First-principles data

gaseous ReBr, name: rhenium monobromide by binary-encounter-Bethe (BEB) theory on G0W0 levels//ωB97X-D3(BJ) (remark: not checked against measurements; a ground state's spin is unsure) => electron collisional ionisation rate coefficient in a Maxwellian plasma with kT_e = 2 eV 7e-16 m³/s, electron collisional ionisation rate coefficient in a Maxwellian plasma with kT_e = 3 eV 4.5e-15 m³/s, electron collisional ionisation rate coefficient in a Maxwellian plasma with kT_e = 5 eV 2.3e-14 m³/s, electron collisional ionisation rate coefficient in a Maxwellian plasma with kT_e = 10 eV 9.8e-14 m³/s
hexagonal GaN, N$_\text{i}$-N$_\text{i}$ associate, charge +1, C1 symmetry, local vibrational mode: the 5th highest of 7, in a phonon gap by r2SCAN (remark: its lab check passed, but had no case like this) => harmonic wavenumber shift Δν for double ¹⁵N-for-¹⁴N substitution of the defect's two nitrogen atoms -1.9 cm⁻¹, ¹⁴N → ¹⁵N isotope shift of the harmonic frequency for an N atom 1.40 Å from the defect N atom -10.5 cm⁻¹